Formula, Symmetry, Case, Method, Result, lab value
CsTlI3, Fm-3m, -, GGA-PBE, density 4.796 g/cc; mean nearest-neighbour (NN) spacing 3.380 Å; lattice constant a 12.58 Å; I-site bond distance averaged over the first neighbor shell 3.103 Å, -
CuIr, P-6m2, -, GGA-PBEsol, density 16.28 g/cc; mean nearest-neighbour (NN) spacing 2.633 Å; lattice constant a 2.652 Å; c 4.283 Å; mean Ir-site bond distance (CN = 12) 2.642 Å, -
Ga2NP, P3m1, -, GGA-PBE, density 4.744 g/cc; mean nearest-neighbour (NN) spacing 2.090 Å; lattice constant a 3.555 Å; c 5.899 Å; Ga-site bond distance averaged over the first neighbor shell 2.148 Å, -
Pd2InAs, Pmn21, -, r2SCAN meta-GGA, density 9.361 g/cc; mean nearest-neighbour (NN) spacing 2.591 Å; lattice constant a 3.603 Å; lattice parameter b 6.262 Å; c 6.330 Å; mean As-site bond distance (CN = 6) 2.583 Å, -
ordered Ga0.6In0.4P, R3m, -, GGA-PBE, density 4.274 g/cc; mean nearest-neighbour (NN) spacing 2.419 Å; lattice constant a 4.020 Å; c 49.44 Å; mean In-site bond distance (CN = 4) 2.530 Å, -
ReO3-type tungsten trioxide, -, -0.75% biaxial strain in the (001) plane, GGA-PBEsol, density 7.141 g/cc; mean nearest-neighbour (NN) spacing 1.887 Å; shortest O–neighbor distance in the first coordination shell 1.883 Å; maximum distance from O to its first-shell neighbors 1.900 Å; out-of-plane strain normal to (001) 0.107 %, unstrained WO3 (P21/c): density 7.16 g/cm³ (specific gravity)
KLaO6Ti2, P4/mmm, -, GGA-PBE, density 5.025 g/cc; mean nearest-neighbour (NN) spacing 2.124 Å, -
CSi3, P-4m2, -, GGA-PBEsol, density 2.748 g/cc; mean nearest-neighbour (NN) spacing 2.050 Å; lattice constant a 3.408 Å; c 5.007 Å; mean C-site bond distance (CN = 4) 1.976 Å, -
zirconium germanate, Cmmm, -, GGA-PBEsol, density 5.663 g/cc; mean nearest-neighbour (NN) spacing 1.942 Å; lattice constant a 6.538 Å; lattice parameter b 6.679 Å; c 3.060 Å; mean Ge-site bond distance (CN = 6) 1.937 Å, -
ordered NiSe0.5Te0.5, P-4m2, -, GGA-PBEsol, density 6.750 g/cc; mean nearest-neighbour (NN) spacing 2.308 Å; lattice constant a 3.898 Å; c 5.244 Å; mean Ni-site bond distance (CN = 4) 2.353 Å, -
C3Nb2Ta, P2/m, -, r2SCAN meta-GGA, density 9.949 g/cc; mean nearest-neighbour (NN) spacing 2.230 Å; lattice constant a 5.487 Å; lattice parameter b 3.162 Å; c 7.749 Å; lattice angle β of the conventional cell 90.00 °, -
CSiV2, R-3m, -, GGA-PBEsol, density 5.245 g/cc; mean nearest-neighbour (NN) spacing 2.152 Å; lattice constant a 2.863 Å; c 19.00 Å; mean V-site bond distance (CN = 3) 1.990 Å, -
magnesium silicon nitride, P3m1, -, GGA-PBEsol, density 3.075 g/cc; mean nearest-neighbour (NN) spacing 1.783 Å; lattice constant a 3.084 Å; c 5.272 Å; Si-site bond distance averaged over the first neighbor shell 1.640 Å, "MgSiN2 (Pna21): density 3140 kg/m³ (ceramic, 300 K)"
HfTaSi2, Pmmn, -, GGA-PBE, density 10.23 g/cc; mean nearest-neighbour (NN) spacing 2.634 Å; lattice constant a 3.703 Å; lattice parameter b 7.503 Å; c 4.855 Å; mean Ta-site bond distance (CN = 10) 2.818 Å, -
rock-salt ScN, Fm-3m, -2.25% biaxial strain in the (001) plane, GGA-PBE, density 4.424 g/cc; mean nearest-neighbour (NN) spacing 2.202 Å; shortest N–neighbor distance in the first coordination shell 2.202 Å; maximum distance from N to its first-shell neighbors 2.281 Å; out-of-plane strain normal to (001) 1.251 %, "unstrained ScN (cubic, Fm-3m): density 4.21 g/cm³ (theoretical density)"
MoReTe4, Cm, -, rev-vdW-DF2, density 8.514 g/cc; mean nearest-neighbour (NN) spacing 2.703 Å; lattice constant a 14.76 Å; lattice parameter b 3.411 Å; c 6.237 Å; lattice angle β of the conventional cell 100.1 °, -
TlSe, P63/mmc, started as NiAs type, r2SCAN meta-GGA, density 8.549 g/cc; mean nearest-neighbour (NN) spacing 3.024 Å; lattice constant a 4.148 Å; c 7.387 Å; shortest distance between thallium and a neighbouring atom 3.024 Å, "TlSe (tetragonal, I4/mcm): density 8.2 g/cm³"
LiInSnO4, Pmc21, -, r2SCAN meta-GGA, density 5.988 g/cc; mean nearest-neighbour (NN) spacing 1.999 Å; lattice constant a 3.189 Å; lattice parameter b 5.137 Å; c 10.31 Å; mean Li-site bond distance (CN = 3) 1.994 Å, -
ordered Mg0.75Zn0.25S, Pm-3m, -, GGA-PBEsol, density 3.258 g/cc; mean nearest-neighbour (NN) spacing 2.570 Å; lattice constant a 5.141 Å; mean S-site bond distance (CN = 6) 2.570 Å, -
rock-salt SnS, Fm-3m, -, GGA-PBE, density 5.012 g/cc; mean nearest-neighbour (NN) spacing 2.923 Å; lattice constant a 5.846 Å; mean Sn-site bond distance (CN = 6) 2.923 Å, "a = 5.8 Å (NaCl type, 298 K); SnS (orthorhombic, Pnma): density 5.08 g/cm³"
BiPb11, Pmm2, +1.6% uniaxial strain along [001], GGA-PBEsol, density 11.48 g/cc, -
AlTl3, P4/mmm, -, GGA-PBE, density 9.457 g/cc; mean nearest-neighbour (NN) spacing 3.244 Å; lattice constant a 3.654 Å; c 8.417 Å; mean Tl-site bond distance (CN = 12) 3.485 Å, -
AsHgSe2, R-3m, -, GGA-PBE, density 7.557 g/cc; mean nearest-neighbour (NN) spacing 2.823 Å; lattice constant a 3.996 Å; c 20.66 Å; mean As-site bond distance (CN = 6) 2.762 Å, -
AlLaO6ScY, R3, -, r2SCAN meta-GGA, density 4.709 g/cc; mean nearest-neighbour (NN) spacing 2.039 Å; lattice constant a 5.355 Å; c 16.86 Å; mean Al-site bond distance (CN = 6) 1.958 Å, -
Sn6TiW, C2/m, -, GGA-PBE, density 8.646 g/cc; mean nearest-neighbour (NN) spacing 2.956 Å; lattice constant a 10.20 Å; lattice parameter b 5.070 Å; c 7.555 Å; lattice angle β of the conventional cell 111.9 °, -
wurtzite CdTe, P63mc, -, GGA-PBE, density 5.492 g/cc; mean nearest-neighbour (NN) spacing 2.866 Å; lattice constant a 4.676 Å; c 7.665 Å; mean Cd-site bond distance (CN = 4) 2.867 Å, "density 5.9 g/cm³ (wurtzite, 300 K), a = 4.57, c = 7.47 Å (hexagonal)"
Ge3Mo2Si5W2, Amm2, -, r2SCAN meta-GGA, density 9.053 g/cc; mean nearest-neighbour (NN) spacing 2.605 Å; lattice constant a 9.195 Å; lattice parameter b 4.605 Å; c 7.952 Å; mean W-site bond distance (CN = 10) 2.646 Å, -
BaS3Sn, P3m1, -, GGA-PBEsol, density 4.282 g/cc; mean nearest-neighbour (NN) spacing 2.704 Å; lattice constant a 4.503 Å; c 7.779 Å; mean Sn-site bond distance (CN = 7) 2.873 Å, BaS3Sn (monoclinic): density 4.14 g/cm³ (experimental)
antimony, R-3m, -, PBE+D3(BJ), density 7.109 g/cc; mean nearest-neighbour (NN) spacing 3.052 Å; lattice constant a 4.303 Å; c 5.321 Å; shortest distance between antimony and a neighbouring atom 3.052 Å, "Sb (α, R-3m): density 6.697 g/cm³ (298 K)"
CuTiW2, R3m, -, GGA-PBEsol, density 13.16 g/cc; mean nearest-neighbour (NN) spacing 2.728 Å; lattice constant a 2.728 Å; c 28.15 Å; mean W-site bond distance (CN = 12) 2.799 Å, -
TiCoIrAl, P4mm, -, GGA-PBE, density 9.993 g/cc; mean nearest-neighbour (NN) spacing 2.573 Å; lattice constant a 2.999 Å; c 6.021 Å; mean Ir-site bond distance (CN = 14) 2.802 Å, -
C2CuLaO6, R-3, -, GGA-PBEsol, density 4.571 g/cc; mean nearest-neighbour (NN) spacing 1.502 Å; lattice constant a 4.962 Å; c 16.48 Å; mean La-site bond distance (CN = 6) 2.442 Å, -